First-principles data

La2Rh4PdSn3 in P-4m2, #115 was studied in DFT-r2SCAN, where its absorption of a small sphere in water (400 to 700 nm) equals 16 μm²/μm³ and its absorption of a small sphere in water (700 to 1350 nm) equals 5.2 μm²/μm³.
Sc2HfRu3 in P4/mmm, #123 was studied in DFT-r2SCAN, where its absorption of a small sphere in water (400 to 700 nm) equals 12 μm²/μm³ and its absorption of a small sphere in water (700 to 1350 nm) equals 9.7 μm²/μm³.
Within DFT-r2SCAN, LaRh2In2 in P4/nmm, #129 is found to have an absorption of a small sphere in water (400 to 700 nm) of 21 μm²/μm³ and an absorption of a small sphere in water (700 to 1350 nm) of 6.0 μm²/μm³.
Within DFT-r2SCAN, Pd8AgGa2 in C2/m is found to have an absorption of a small sphere in water (400 to 700 nm) of 19 μm²/μm³ and an absorption of a small sphere in water (700 to 1350 nm) of 4.8 μm²/μm³.
La2Cu3AlGe4 in P-4m2, #115 was studied in DFT-r2SCAN, where its absorption of a small sphere in water (400 to 700 nm) equals 12 μm²/μm³ and its absorption of a small sphere in water (700 to 1350 nm) equals 5.1 μm²/μm³.
Within DFT-r2SCAN, HP-ErAgSn is found to have an absorption of a small sphere in water (400 to 700 nm) of 11 μm²/μm³ and an absorption of a small sphere in water (700 to 1350 nm) of 3.9 μm²/μm³.
Ag5Au4Al2 in P2/m was studied in DFT-r2SCAN, where its absorption of a small sphere in water (400 to 700 nm) equals 20 μm²/μm³ and its absorption of a small sphere in water (700 to 1350 nm) equals 3.2 μm²/μm³.
Within DFT-r2SCAN, ZrNiRhPt in Pmmm is found to have an absorption of a small sphere in water (400 to 700 nm) of 6.9 μm²/μm³ and an absorption of a small sphere in water (700 to 1350 nm) of 3.2 μm²/μm³.
Sc3Ag2In3 in P-62m, #189 was studied in DFT-r2SCAN, where its absorption of a small sphere in water (400 to 700 nm) equals 18 μm²/μm³ and its absorption of a small sphere in water (700 to 1350 nm) equals 6.1 μm²/μm³.
CuNiCoS4 in Imma, #74 was studied in DFT-r2SCAN, where its absorption of a small sphere in water (400 to 700 nm) equals 15 μm²/μm³ and its absorption of a small sphere in water (700 to 1350 nm) equals 4.8 μm²/μm³.
Within DFT-r2SCAN, Remeika phase Sr3Rh4Sn13 is found to have an absorption of a small sphere in water (400 to 700 nm) of 13 μm²/μm³ and an absorption of a small sphere in water (700 to 1350 nm) of 4.5 μm²/μm³.
Within DFT-r2SCAN, SrCuZnGa2 in I-4m2 is found to have an absorption of a small sphere in water (400 to 700 nm) of 22 μm²/μm³ and an absorption of a small sphere in water (700 to 1350 nm) of 6.2 μm²/μm³.
Within DFT-r2SCAN, LiNi2P2 in I4/mmm is found to have an absorption of a small sphere in water (400 to 700 nm) of 24 μm²/μm³ and an absorption of a small sphere in water (700 to 1350 nm) of 8.0 μm²/μm³.
Within DFT-r2SCAN, ThIrSi3 in I4mm, #107 is found to have an absorption of a small sphere in water (400 to 700 nm) of 10 μm²/μm³ and an absorption of a small sphere in water (700 to 1350 nm) of 4.9 μm²/μm³.
Within DFT-r2SCAN, Sc4Al3Ge in Pmm2, #25 is found to have an absorption of a small sphere in water (400 to 700 nm) of 20 μm²/μm³ and an absorption of a small sphere in water (700 to 1350 nm) of 7.7 μm²/μm³.
Within DFT-r2SCAN, YAgIn6 in Cmmm is found to have an absorption of a small sphere in water (400 to 700 nm) of 9.9 μm²/μm³ and an absorption of a small sphere in water (700 to 1350 nm) of 2.2 μm²/μm³.
Within r2SCAN+rVV10, La3Se4 in I-43d, #220 is found to have an absorption of a small sphere in water (400 to 700 nm) of 4.5 μm²/μm³ and an absorption of a small sphere in water (700 to 1350 nm) of 9.2 μm²/μm³.
Within r2SCAN+rVV10, La2YMgO in P4/mmm, #123 is found to have an absorption of a small sphere in water (400 to 700 nm) of 24 μm²/μm³ and an absorption of a small sphere in water (700 to 1350 nm) of 6.1 μm²/μm³.
BaCa2Cu2Ge2 in R-3m, #166 was studied in DFT-r2SCAN, where its absorption of a small sphere in water (400 to 700 nm) equals 13 μm²/μm³ and its absorption of a small sphere in water (700 to 1350 nm) equals 2.8 μm²/μm³.
BaPd4BiP2 in P4/mmm, #123 was studied in DFT-r2SCAN, where its absorption of a small sphere in water (400 to 700 nm) equals 26 μm²/μm³ and its absorption of a small sphere in water (700 to 1350 nm) equals 6.6 μm²/μm³.
Within DFT-r2SCAN, V2MoPt in P4/mmm, #123 is found to have an absorption of a small sphere in water (400 to 700 nm) of 10 μm²/μm³ and an absorption of a small sphere in water (700 to 1350 nm) of 2.7 μm²/μm³.
Within DFT-r2SCAN, La2Au6Sn in P-3m1, #164 is found to have an absorption of a small sphere in water (400 to 700 nm) of 23 μm²/μm³ and an absorption of a small sphere in water (700 to 1350 nm) of 4.9 μm²/μm³.
Within DFT-r2SCAN, ScNbRuRh in F-43m, #216 is found to have an absorption of a small sphere in water (400 to 700 nm) of 11 μm²/μm³ and an absorption of a small sphere in water (700 to 1350 nm) of 5.1 μm²/μm³.
Cs2TlF6 in Fm-3m was studied in DFT-r2SCAN, where its absorption of a small sphere in water (400 to 700 nm) equals 14 μm²/μm³ and its absorption of a small sphere in water (700 to 1350 nm) equals 3.9 μm²/μm³.
Ti2NiZn3 in P6/mmm, #191 was studied in DFT-r2SCAN, where its absorption of a small sphere in water (400 to 700 nm) equals 16 μm²/μm³ and its absorption of a small sphere in water (700 to 1350 nm) equals 4.4 μm²/μm³.
KAmS2 in R-3m, #166 was studied in r2SCAN+rVV10, where its absorption of a small sphere in water (400 to 700 nm) equals 8.3 μm²/μm³ and its absorption of a small sphere in water (700 to 1350 nm) equals 2.2 μm²/μm³.
Ca6AgGa5 in Cmmm, #65 was studied in DFT-r2SCAN, where its absorption of a small sphere in water (400 to 700 nm) equals 28 μm²/μm³ and its absorption of a small sphere in water (700 to 1350 nm) equals 5.5 μm²/μm³.
Within DFT-r2SCAN, Ca2MgAu2Al3 in Cm, #8 is found to have an absorption of a small sphere in water (400 to 700 nm) of 15 μm²/μm³ and an absorption of a small sphere in water (700 to 1350 nm) of 7.0 μm²/μm³.
Mg2Ni2Al3 in C2/m, #12 was studied in DFT-r2SCAN, where its absorption of a small sphere in water (400 to 700 nm) equals 14 μm²/μm³ and its absorption of a small sphere in water (700 to 1350 nm) equals 5.9 μm²/μm³.
Mg5Zn4 in C2/m, #12 was studied in DFT-r2SCAN, where its absorption of a small sphere in water (400 to 700 nm) equals 7.3 μm²/μm³ and its absorption of a small sphere in water (700 to 1350 nm) equals 2.4 μm²/μm³.
Within r2SCAN+U, Pu2BrCl4 in R-3m is found to have an absorption of a small sphere in water (400 to 700 nm) of 2.8 μm²/μm³ and an absorption of a small sphere in water (700 to 1350 nm) of 0.55 μm²/μm³.
MoRhPt4 in C2/m, #12 was studied in DFT-r2SCAN, where its absorption of a small sphere in water (400 to 700 nm) equals 7.9 μm²/μm³ and its absorption of a small sphere in water (700 to 1350 nm) equals 2.4 μm²/μm³.